DFT results

r²SCAN ΔSCF on r²SCAN+rVV10 geometries run on bare, unpassivated NiSi(010) (space group No. 62, Pnma setting, b shortest), surface Ni atom (bonded to 4 Si, and to In of the adsorbate; 0.1 Å below the adsorbate-free surface's top heavy atom; one of 2 alike) beside reacted InMe3 (split into CH3In (on Ni and Si) and 2 × CH3 (on Si)), coverage 0.89 per nm² (remark: its lab check passed, but had no case like this; the thin slab distorts; the surface is metastable, as it has a lower form; its calibration, in a metal, may not carry over; other products may be lower) finished: core-level Ni 2p3/2 binding energy (from the Fermi level, calibrated to one measured line) = 852.90 eV
PBEsol ΔSCF on r²SCAN+rVV10 geometries run on bare NiAl(110), surface Ni atom (bonded to 6 Al and 4 Ni, and to Ga of the adsorbate; 0.2 Å below the adsorbate-free surface's top heavy atom; one of 2 alike) beside reacted GaEt3 (split into C4H10Ga (on Al and Ni) and C2H5 (on Al and Ni)), coverage 1.08 per nm² (remark: its lab check passed, but had no case like this; other products may be lower) finished: core-level Ni 2p3/2 binding energy (from the Fermi level, calibrated to one measured line) = 852.78 eV, core-level Ni 2p3/2 binding-energy shift (relative to the substrate's own line) = -0.09 eV